Simulation summary

DFT (r2SCAN) predicts that Ag3NbTe4 (P-43m, no. 215) has an E_f of -0.31 eV per atom.

DFT (r2SCAN) predicts that LiAlF4 (I-4m2, no. 119) has an E_f of -3.63 eV per atom.

DFT (r2SCAN) predicts that IrPSe (Pmn21, no. 31) has an E_f of -0.71 eV per atom.

DFT (r2SCAN) gives ThTiGeO6 (Cm, no. 8) an E_f of -3.08 eV per atom.

r²SCAN+U gives MgFeF4 (Cmmm, no. 65) an E_f of -3.18 eV per atom.

DFT (r2SCAN) predicts that Sr4Au7Sn9 (P-4m2) has an E_f of -0.54 eV per atom.

r²SCAN+U gives MgMoO3(SeO3) (P213, no. 198) an E_f of -1.87 eV per atom.

r²SCAN+rVV10 predicts that BaGd2Te4 (Pnma, no. 62) has an E_f of -1.82 eV per atom.

DFT (r2SCAN) gives RbBaLaWO6 (R3, no. 146) an E_f of -2.90 eV per atom.

r²SCAN+D4 gives Ge3HS5Cl (P1, no. 1) an E_f of -0.41 eV per atom.

r²SCAN+rVV10 predicts that TlHg3SbTe5 (R-3m, no. 166) has an E_f of -0.15 eV per atom.

DFT (r2SCAN) predicts that ScMg2Ni6B2P (R-3m, no. 166) has an E_f of -0.53 eV per atom.

hybrid DFT (HSE06) predicts that Cs3YF6 (I4/mmm, no. 139) has an E_f of -3.37 eV per atom.

DFT (r2SCAN) predicts that Mo5O14Cl2 (Cm, no. 8) has an E_f of -1.94 eV per atom.

hybrid DFT (HSE06) gives NeSrTa2O6 (P4/mmm, no. 123) an E_f of -2.76 eV per atom.

r²SCAN+rVV10 gives Gd4BiO4Br (C2/m, no. 12) an E_f of -3.09 eV per atom.

r²SCAN+U gives Fr3Ni2Cl7 (Cmmm, no. 65) an E_f of -1.65 eV per atom.

DFT-PBE gives lanarkite-type Pb2O(SeO4) an E_f of -1.00 eV per atom.

DFT (r2SCAN) gives SiAs2O4 (P42/m, no. 84) an E_f of -1.66 eV per atom.

HSE06+D3 predicts that CsTlO2 (I-42d, no. 122) has an E_f of -1.00 eV per atom.

DFT (r2SCAN) predicts that LaWMo3N5 (P4mm) has an E_f of -0.82 eV per atom.

DFT (r2SCAN) predicts that TaPt2 (Cmcm) has an E_f of -0.82 eV per atom.

DFT (r2SCAN) predicts that BaSr2Sb2 (P-3m1) has an E_f of -1.28 eV per atom.

DFT (r2SCAN) predicts that LiIn3As2Se2 (P-4m2) has an E_f of -0.71 eV per atom.

DFT (r2SCAN) gives GaAl(BO3)2 (C2, no. 5) an E_f of -2.65 eV per atom.

DFT (r2SCAN) predicts that NaBa2Nb3O10 (Amm2) has an E_f of -3.01 eV per atom.

r²SCAN+rVV10 predicts that KMo2Br7 (Pmmn, no. 59) has an E_f of -0.93 eV per atom.

DFT (r2SCAN) gives Hf2CS MAX phase (P63/mmc) an E_f of -1.49 eV per atom.

DFT (r2SCAN) predicts that CdUF6 (P21/m, no. 11) has an E_f of -3.46 eV per atom.

DFT (r2SCAN) gives Mg3In2O6 (C2/m, no. 12) an E_f of -2.37 eV per atom.

DFT (r2SCAN) gives LaCu2Ge2 (I4/mmm) an E_f of -0.60 eV per atom.

r²SCAN+rVV10 gives BaAu2SnS4 (C2221, no. 20) an E_f of -0.89 eV per atom.